180° domain wall on the (101̄0) plane in wurtzite InN, IDB*, zigzag orientation, biaxial strain ε = +2% in the plane normal to [0001] by r2SCAN+rVV10 (remark: this method missed its lab check; one structure has almost no gap) -> expansion across the wall 6 pm
the aqueous cleavage of the Si-C bond of SiF3-CH3 (a cluster model of a low-k organosilicate) by F⁻, 2 further explicit waters, etchant at 1 mol/L, associative path by ωB97M-V/SMD//B3LYP-D4 (remark: this method missed its lab check) -> Gibbs energy barrier at 25 °C (largest rise from the reactants or any minimum reached first) 129.9 kJ/mol, log10 of the Eyring rate per bond in s⁻¹ (25 °C, 1 mol/L of etchant) -10.0, log10 of the second-order Eyring rate constant per bond in L mol⁻¹ s⁻¹ (25 °C, dilute limit) -6.2
alpha-Al2O3 (R-3c), Cl on O's site next to interstitial H, charge 0 by DFT-r2SCAN -> Bader charge of O (one atom 4.6 Å from the defect's centre) -1.67 e, Bader charge of O (one atom 5.4 Å from the defect's centre) -1.67 e
free-standing ZrO₂ slab (parent phase: polar orthorhombic Pca21, orientation: (011), cation layers: 8), c-axis polarization, 3 HF added to each side of the slab, in-plane cell area 38 Å² by r2SCAN+rVV10 (remark: not checked against measurements) -> mean bond length in cation layer 1 (counted from the polarization's positive face) 2.100 Å, mean bond length in cation layer 2 (counted from the polarization's positive face) 2.138 Å, mean bond length in cation layer 3 (counted from the polarization's positive face) 2.139 Å, mean bond length in cation layer 4 (counted from the polarization's positive face) 2.134 Å, mean bond length in cation layer 5 (counted from the polarization's positive face) 2.131 Å, mean bond length in cation layer 6 (counted from the polarization's positive face) 2.137 Å
Ti on Zn's site with added H near the interface of amorphous Al2O3 on amorphous InGaZn4O7, 2.3 Å into the amorphous InGaZn4O7 from interface 1 by DFT-r2SCAN (remark: one site in one model; one charge is only metastable; the glass itself may hold the carrier; includes a wider rearrangement of the stack; a lower state of another sort isn't counted; the same calculation in HSE06 missed its lab check) -> transition level above valence band of amorphous InGaZn4O7 (+3/+1) 1.65 eV
gas-phase dissociative ionization e⁻ + RhCp(PMe3) → RhCp⁺ + PMe3 + 2 e⁻ by ωB97M-V//ωB97X-D3(BJ) (remark: not checked against measurements; a ground state's spin is unsure) -> thermochemical threshold energy at 0 K 8.39 eV
amorphous oxide of In and Zn in the atomic ratio 1:2, In atom (bonded to 6 O; 3.81 Å from the defect) at an O vacancy holding one H (charge +1; as H on metal; the missing O was bonded to 4 In; nearest metals In at 1.9 Å, In at 2.2 Å, In at 2.5 Å, Zn at 2.9 Å and In at 2.9 Å) by DFT-r2SCAN (remark: such values missed their lab check, which had only other elements; a learned potential made the glass) -> quadrupole coupling C_Q of ¹¹⁵In 317 MHz, field-gradient asymmetry η 0.59
surface reaction AlH(Me-amd)(ads) → AlH(ads) + Me-amd(ads) on Rh(111), Me-amd: N,N'-dimethylacetamidinate by rev-vdW-DF2 (remark: DFT didn't follow the whole path) -> Al-N distance in the transition state (breaking bond) 2.00 Å, magnitude of the transition state's imaginary frequency (rigid slab) 139 cm-1, net Bader charge on the adsorbate in the transition state 0.80 e, zero-point correction to the forward barrier -0.01 eV